Calculated properties

Calculations on tetragonal Sn7Ir2Ca in I4/mmm with HSE06 yield a calculated bandgap of 0.00 eV. Calculations on NiTi in P-3 (+2.25% shear strain between [0001] and [1-100]) with HISS yield a calculated bandgap of 0.00 eV. When unstrained NiTi (phase not stated) is measured, the band gap is 0 eV (metallic, no gap). With HSE06, we obtain for rhombohedral Pt2Ge3Se5 in R-3m (at 3 GPa) a calculated bandgap of 0.00 eV. Calculations on Ca2CuAgCoO2S2 in I-4m2 with HSE06 (remark: doubtful: the run may have ended in a false, metastable or unconverged electronic or spin state) yield a calculated bandgap of 0.00 eV. With HSE06, we obtain for hexagonal GaNi2Ca in P6_3/mmc (at the lattice parameters of LaNi2Ga) a calculated bandgap of 0.00 eV. Calculations on MnC18N5H16O4 in P-1 (+1.5% uniaxial strain along [001]) with PBEsol+DMFT yield a calculated bandgap of 2.03 eV. With PBEsol, we obtain for tetragonal cobalt monoboride in I4_1/amd ((001)-plane biaxial strain: -0.5%) a calculated bandgap of 0.00 eV. Experiment gives unstrained CoB (Pnma) a band gap of 0 eV (a metal, no gap). Calculations on hexagonal Ti3C2As in P6_3/mmc ((10-10)-plane biaxial strain: -3%) with HSE06 yield a calculated bandgap of 0.00 eV. Calculations on monoclinic Cd3PCl3 in Pm (at the lattice parameters of Cd3AsCl3) with DD-PBE0 yield a calculated bandgap of 2.92 eV. Experimentally, unstrained Cd3PCl3 (phase not stated) has an optical gap of 2.7 eV (UV-visible absorption). With HSE06, we obtain for orthorhombic TaBaNO2 in Imma a calculated bandgap of 1.38 eV. Measurements on TaBaNO2 (perovskite, Pm-3m) find an optical gap of 1.9 eV (powder, 298 K, diffuse reflectance onset). Calculations on orthorhombic Nb11Ti in Cmmm (ε = -3% along [100], all other strain components zero) with r2SCAN+SOC yield a calculated bandgap of 0.00 eV. With r2SCAN, we obtain for tetragonal Hg2ZrSb in I-4m2 ((001)-plane biaxial strain: -1.6%) a calculated bandgap of 0.00 eV. Calculations on tetragonal lithium tetrathioantimonate in I4/mmm with r2SCAN yield a calculated bandgap of 0.00 eV. With DD-r2SCANH, we obtain for tetragonal carbon diselenide in P4_2/mnm a calculated bandgap of 4.61 eV. Calculations on tetragonal MoIn2O6 in I-42m with HSE06 yield a calculated bandgap of 3.54 eV. Calculations on rhombohedral cadmium metastannate in R-3 (at 10 GPa) with PBEsol yield a calculated bandgap of 1.33 eV. As measured, CdSnO3 (ilmenite, R-3) at ambient pressure has a band gap of 3.07 eV. Calculations on monoclinic AsSb3S3Te3 in Pm with evGW0@r2SCAN yield a calculated bandgap of 0.38 eV. With HSE06@PBE, we obtain for Pb3SnHf2O9 in P4/mmm (at 1.5 GPa) a calculated bandgap of 3.61 eV. Calculations on Ir2Ga5 in C2/c (-3% uniaxial strain along [010], other dimensions held) with r2SCAN+SOC yield a calculated bandgap of 0.00 eV. Calculations on triclinic C5H4N2O3S2 in P-1 (at 2 GPa) with HSE06+D3 yield a calculated bandgap of 3.00 eV. Calculations on hexagonal Sc5Ge3 in P6_3/mcm (+1.6% [1-100] uniaxial strain) with HISS yield a calculated bandgap of 0.00 eV. With PBEsol, we obtain for CsCl-type AlIr a calculated bandgap of 0.00 eV. With SCAN, we obtain for trigonal Mg2PbSnSe2Te2 in P3m1 a calculated bandgap of 1.12 eV. With HSE06+D3(BJ), we obtain for 1T-SiTe2 in P-3m1 (-1.5% uniaxial strain along [11-20]) a calculated bandgap of 0.00 eV. Calculations on rhombohedral Al3GaY3P7 in R3m (at the lattice parameters of In3GaAl3P7) with HSE06 yield a calculated bandgap of 1.79 eV. With r2SCAN, we obtain for tetragonal Al2Co3Cu in P4/mmm (remark: doubtful: it relaxed to a cell whose proportions differ from the given one's by over 8%) a calculated bandgap of 0.00 eV. Calculations on tetragonal Al5AgCu4 in P4/mmm (-1.2% [110] uniaxial strain) with HSEsol yield a calculated bandgap of 0.00 eV. Calculations on B19 IrW (strained +3.38% in shear between [001] and [100]) with HSE06 yield a calculated bandgap of 0.00 eV. With HSE06, we obtain for tetragonal Ni2LaSi2N in P4/mmm a calculated bandgap of 0.00 eV. Calculations on Ag2Al in Pmmn (-1.5% biaxial strain in the (001) plane, other dimensions held) with HSE06 yield a calculated bandgap of 0.00 eV. Calculations on orthorhombic ordered Hf0.5Ti0.5Cr2 in Pmma (-4.5% [100] uniaxial strain) with HSE06 yield a calculated bandgap of 0.00 eV. Calculations on triclinic C22H12Se4 in P-1 with HSE06+D3(BJ) yield a calculated bandgap of 2.23 eV.